{"compound": "Ca2Ga2S5", "space_group": "P-3m1", "method": "optB88-vdW", "atomic volume [Å³/atom]": 22.9}